Zn_i in amorphous Si4O5N2, q = +1, EF = Eg/2 above the VBM, average of the lowest-energy sites of all cells / r2SCAN (remark: not checked against measurements; a learned potential made the glass; charge or spin leaves the guest in some cells) / solution energy (against bulk Zn) 1.26 eV / solution energy (against a free Zn atom) -0.22 eV
β-trisilicon tetranitride, H-H pair (H_i–H_i), charge -1, spin 1/2, about Cs symmetry, nucleus: Si with 4 N at 1.71 to 1.74 Å, 5.58 Å from the atom with the most spin / r²SCAN on HSE06 geometries (remark: this charge is never the stable one; the isotropic part lacks core polarization) / isotropic ²⁹Si hyperfine coupling a -13.0 MHz / axial ²⁹Si hyperfine coupling b (A∥ = a + 2b) -0.65 MHz
surface reaction cyclo[C(CHC)CH(O)CCHCHCH](ads) → cyclo[C(CHC)CCHCHCCH(O)](ads) + H(ads) on Ru(10-15) / optB88-vdW//rev-vdW-DF2 (remark: the same calculation in rev-vdW-DF2 missed its lab check) / activation barrier from the adsorbed reactant 0.81 eV
single gas-phase pair of neutral Kr and Xe atoms, b = 0 trajectory on the lowest electronic state found, as a function of relative translational energy / scalar-relativistic PBE0 (remark: the same calculation in r2SCAN missed its lab check on noble gases' repulsion below 80 eV) / distance of closest approach (at 1000 eV) 0.696 Å / distance of closest approach (at 3000 eV) 0.4875 Å
Rh(CH2CHCH2)(CO)2 + H → Rh(CO)2 + CH3CHCH2 reaction with all species adsorbed on Rh(211) / rev-vdW-DF2 (remark: the saddle is only one stage's, and another may be higher; DFT didn't follow the whole path) / Rh-C distance in the transition state (breaking bond) 2.13 Å / C-H distance in the transition state (forming bond) 1.38 Å / magnitude of the transition state's imaginary frequency (rigid slab) 506 cm-1 / net Bader charge on the adsorbate in the transition state -0.28 e / zero-point correction to the forward barrier 0.01 eV
monoclinic HfO2 in P21/c, Al on Hf's site, charge 0, spin 1/2, about C1 symmetry, nucleus: Hf with 7 O at 2.03 to 2.29 Å, 2.29 Å from the atom with the most spin / HSE06 (remark: a lower, rearranged state exists; the isotropic part lacks core polarization) / principal ¹⁷⁷Hf hyperfine value (smallest in size) -13.9 MHz / principal ¹⁷⁷Hf hyperfine value (middle in size) -14.5 MHz / principal ¹⁷⁷Hf hyperfine value (largest in size) -16.6 MHz
the gas-phase reaction SiMe(NMe2)3 → SiHMe(NMe2)2 + MeN=CH2 / ωB97M-V//PBE0-D3(BJ) (remark: not checked against measurements) / reaction enthalpy at 298 K 165.4 kJ/mol / Gibbs energy of reaction at 298 K and 1 bar 111 kJ/mol / Gibbs energy of reaction at 500 K and 1 bar 72 kJ/mol / Gibbs energy of reaction at 700 K and 1 bar 34 kJ/mol
the reaction MoCl4* → MoCl3* + Cl* on Mo(110) precovered with 6.2 O per nm², 1.12 nm² cell / harmonic transition-state theory on RPBE//rev-vdW-DF2 (remark: the layer rearranges into a higher form than its reference, and a lower one may exist; it may split as it lands; may be too fast, as any rise to the separated fragments isn't counted) / log10 of the forward rate constant in s⁻¹ (200 °C) 7.7 / log10 of the forward rate constant in s⁻¹ (300 °C) 8.6 / log10 of the forward rate constant in s⁻¹ (400 °C) 9.2
gaseous MoCpMe(CO), name: carbonyl(cyclopentadienyl)(methyl)molybdenum / ωB97M-V//ωB97X-D3(BJ) (remark: a ground state's spin is unsure) / ground-state spin multiplicity 3
gas-phase reaction Al(mmp)3 → Al(mmp)2 + mmp, mmp: 1-methoxy-2-methyl-2-propoxo / PBE0-D3(BJ) (remark: not checked against measurements) / bond dissociation enthalpy at 298 K 491.2 kJ/mol / reaction entropy at 298 K and 1 bar 217 J/(mol K)
F-loss channel forming SnHF⁻ in DEA to gaseous SnHF2 / ωB97M-V//ωB97X-D3(BJ) (remark: not checked against measurements) / thermochemical threshold energy at 0 K 2.35 eV
gas-phase reaction VO(OiPr)3 + H2O → VO(OH)(OiPr)2 + iPrOH / ωB97M-V//PBE0-D3(BJ) (remark: not checked against measurements) / reaction enthalpy at 298 K 17.4 kJ/mol / Gibbs energy of reaction at 298 K and 1 bar 3 kJ/mol / Gibbs energy of reaction at 500 K and 1 bar -9 kJ/mol / Gibbs energy of reaction at 700 K and 1 bar -21 kJ/mol
As_2O≡Ga• centre near the interface of Al2O3 on cation-terminated In0.5Ga0.5As(001), within In0.5Ga0.5As at 0.3 Å from interface 2, formed by Al2O3 and the lower In0.5Ga0.5As(001) surface ending in a cation plane / HSE06 (remark: one site in one model; shallow levels aren't counted) / stable charge across the gap of In0.5Ga0.5As 1 e
tungsten substituting for gallium together with added hydrogen near the amorphous Al2O3/amorphous InGa3Zn2O8 interface, 6.3 Å into the a-InGa3Zn2O8 from interface 1 / r2SCAN (remark: one site in one model; includes a wider rearrangement of the stack; binding against interstitial H probably comes from the glass's unlike sites, not an attraction; an unsure charge correction; not checked against measurements) / binding energy (positive if bound) relative to interstitial H 5.5 Å into the amorphous InGa3Zn2O8 (Fermi level at mid-gap of amorphous InGa3Zn2O8) 0.83 eV
clean Ru(0001) versus NH2/NH3-terminated AlN(0001) (3:1 ratio, all topmost Al atoms capped), initial uptake of bis(ethylcyclopentadienyl)ruthenium after the inhibitor butylphosphonic acid (100 Pa; a full layer wherever it stays), precursor supplied at 10 Pa / transition-state theory on r²SCAN+rVV10 (no better than guessing on published processes) (remark: this method missed its lab check on sticking probabilities; first steps on ideal surfaces, not a film's selectivity; this approach missed its lab check on selectivity; uptake on AlN may be too low; uptake on Ru(0001) may be too low) / log10 of the uptake rate on Ru(0001) over that on AlN (150 °C) -48.4 / log10 of the uptake rate on Ru(0001) over that on AlN (250 °C) -39.4
theta-copper dialuminide, Cu-site Cr (Cr_Cu) / r2SCAN (remark: not checked against measurements) / lowest principal value of the elastic dipole (positive if it expands the crystal) 2.6 eV / middle principal value of the elastic dipole (positive if it expands the crystal) 3.9 eV / highest principal value of the elastic dipole (positive if it expands the crystal) 3.9 eV
MnP-type nickel monosilicide, Ge-vacancy pair (Ge_Si–V_Si), ground-state configuration along the migration path / r2SCAN (remark: a rival form or path lies close; not checked against measurements) / relaxation volume -1.5 Å³
bare InAs film surface, (110) orientation, reaction MoO2Cl2 → MoO2Cl* + Cl* (dissociative adsorption), lateral cell area of 1.57 nm² / RPBE//r²SCAN+rVV10 (remark: not checked against measurements) / adsorption energy before reaction (negative if bound) -0.09 eV / reaction energy (from the separated reactants to the product) -0.48 eV
wurtzite GaN with Mg on 25% of the cation sites and Ge on 25% of the cation sites, stress-free, one quasi-random Ga24Mg12Ge12N48 cell / HSE06 (remark: not checked against measurements) / static permittivity perpendicular to c (at fixed strain) 9.33 / static permittivity along c (at fixed strain) 10.23
gas-phase reaction Ir(hfac)(CO)2 → Ir(CO)2 + hfac, hfac: hexafluoroacetylacetonato / a collision-limit estimate on PBE0-D3(BJ) (remark: not checked against measurements; spin-orbit coupling is treated only roughly) / log10 of an upper bound on the high-pressure rate constant in s⁻¹ (200 °C) -28.8 / log10 of an upper bound on the high-pressure rate constant in s⁻¹ (300 °C) -20.1 / log10 of an upper bound on the high-pressure rate constant in s⁻¹ (400 °C) -14.1
aluminium in Fm-3m, S_Al at the 1/2⟨110⟩ edge dislocation, 1/2⟨110⟩(111) slip system, dislocation line along ⟨112⟩, one defect every 9.8 Å along the dislocation / RPBE on PBEsol geometries (remark: the same calculation in r2SCAN missed its lab check) / binding energy to the dislocation (positive if they attract) 0.73 eV
single gas-phase pair of neutral Ne and Ir atoms, lowest electronic state found, interaction energy divided by the bare nuclear Coulomb repulsion / scalar-relativistic r²SCAN (remark: not checked against measurements) / screening function (0.6 Å apart) 0.0335 / screening function (0.7 Å apart) 0.0224 / screening function (0.8 Å apart) 0.0154
Mn substituting for Cu at the coincidence interface of Al-terminated θ-CuAl2(001) with O-terminated α-quartz SiO2(0001), solute on an Cu site, 2.2 Å from the interface, 1.08 nm²/solute, 3:5 matched surface cells, rotated 15°, SiO2 strained by 3.5%/-0.4% / r2SCAN (remark: not checked against measurements; an idealized interface, with no sites tried inside the SiO2; the partner has distorted) / segregation energy from a substitutional site in bulk CuAl2 (negative if bound) 0.03 eV
C2H6 on bare TiO2 anatase (101), adsorbed as the whole molecule, 0.86 per square nanometre / r²SCAN+rVV10 / adsorption energy (negative if bound) -0.35 eV
unsupported (001) nanosheet comprising 6 cationic layers of t-ZrO2 (P42/nmc), indices based on a 3.6 × 3.6 × 5.2 Å unit cell, +1.5% in-plane biaxial strain, no adsorbates / HSE06 on r²SCAN+rVV10 geometries (remark: not checked against measurements; it may have no barrier to the lower form; only metastable) / surface energy (mean of both faces, relative to the equally strained crystal) 1.18 J/m2 / energy relative to the bulk monoclinic (P21/c) phase without strain 457.0 meV per cation / magnitude of the difference between its faces' vacuum levels 0.00 eV
pristine Pt(111), C atom (in C5H5; bonded to H and 2 C, and to Pt of the surface; one of 5 alike) of the adsorbed product of the step RuCp2 → Ru(C5H5)* + C5H5*, adsorbed at a surface density of 0.94 × 10¹⁴ per cm² / PBEsol ΔSCF on r²SCAN+rVV10 geometries (remark: its lab check passed, but had no case like this; the program warned about the relaxation's electronic state; the product may have lower forms) / core-level C 1s binding energy (from the Fermi level, calibrated to one measured line) 284.44 eV
ZrCl4 adsorbed on Si-terminated ZrSi2(021) (axes c < a < b) / optB88-vdW//rev-vdW-DF2 (remark: the same calculation in rev-vdW-DF2 missed its lab check) / adsorption energy (negative if bound) -1.61 eV / formation energy (against Zr(s), HCl(g) and H2(g)) -7.40 eV
Sc-doped polar orthorhombic Hf0.5Zr0.5O2 (Pca2₁) with Sc on 6.25% of cation sites and charge-compensating vacancies on 1.56% of O sites, (001) film with εxx = εyy = 0% in the film plane, one Hf15Zr15Sc2O63 SQS supercell, all polar units switched together via the tetragonal phase / r2SCAN (remark: the same calculation in r2SCAN+rVV10 missed its lab check; real films switch at far lower fields) / intrinsic coercive field from the path's steepest slope (forward) 12.4 MV/cm / intrinsic coercive field from the path's steepest slope (backward) 10.8 MV/cm
WOCl4 + H → WOCl3 + HCl reaction with all species adsorbed on W(110) / harmonic transition-state theory on rev-vdW-DF2 (remark: this method missed its lab check on barriers; the barrier may be far too high, as the path may not begin at the reactant's lowest pose; only an estimate, as no saddle converged) / log10 of the forward rate constant in s⁻¹ (200 °C, per site at unit coverages) -7.3 / log10 of the forward rate constant in s⁻¹ (300 °C, per site at unit coverages) -3.3 / log10 of the forward rate constant in s⁻¹ (400 °C, per site at unit coverages) -0.6 / log10 of the backward rate constant in s⁻¹ (300 °C, per site at unit coverages) 5.4
hydrogenated amorphous silicon (a-Si:H) containing 10% hydrogen (H12Si108 supercell), one NH3 molecule, at one cell's bottleneck, in a ring of 12 Si atoms, centred 2.25 Å from the nearest atom of the undisturbed glass, closest contact H to H 1.79 Å, at the transition state / r²SCAN+rVV10 (remark: a learned potential made the glass; bonds of the glass change; for the intact gas, which may also react with the glass; another electronic state may be lower; a lower path may be missing) / Bader charge of the molecule -0.03 e / longest bond length in the molecule 1.024 Å / largest displacement of an atom of the glass 4.37 Å / strain energy of the glass 1.74 eV / strain energy that stays once the gas is removed 0.79 eV
amorphous organosilicate dielectric (SiCOH) with a CH2 bridge fraction of 0.25 (model composition Si32C16O48H32), one NH3 molecule, single-cell bottleneck, center-to-nearest-atom distance 1.92 Å in the pristine glass, closest gas–glass approach 1.93 Å between H and H / r²SCAN on r²SCAN+rVV10 geometries (remark: not checked against measurements; the glass is a bond-switching model; a lower path may be missing; the top is approximate, as no saddle converged) / barrier to permeation (highest point of the easiest path through the glass, relative to the free gas) 0.83 eV / barrier to diffusion (highest point of the easiest path through the glass, relative to the lowest site) 1.14 eV
amorphous gallium-zinc oxide (1:5 Ga:Zn), O atom (bonded to 3 Zn; 3.15 Å from the defect) at interstitial H (charge -1; as a hydroxyl; nearest metals Ga at 2.4 Å, Zn at 2.5 Å, Zn at 2.5 Å, Zn at 2.6 Å and Zn at 3.0 Å) / LAK on r²SCAN geometries (remark: such values missed their lab check; a learned potential made the glass; it may ionize in a larger cell; metals trap two of the electrons, and in HSE06 such forms are almost never as stable as charge +1; includes a lasting rearrangement of the glass) / quadrupole coupling C_Q of ¹⁷O 3.80 MHz